Simulation summary

Within DFT (PBE), the (11-20) face of MgFeB4 (P6/mmm) (thickness t = 6.0 Å) is found to have a surface energy of 1.83 J/m2. The point defect V_As^0 (site 1 of 4) in InGa5P2As4 (Pm) (24-atom supercell, elemental reference states) was studied in PET-OMAD-S (machine-learned potential), where its defect formation energy equals 2.57 eV. Within DFT (PBE), the (11-20) face of ordered Cd0.5Zn0.5Te (P3m1) (thickness t = 9.0 Å) is found to have an ionization potential (IP) of 5.41 eV. Within DFT (PBEsol), CoNiGeSi (Pmc21) is found to have an E_f of -0.47 eV/atom.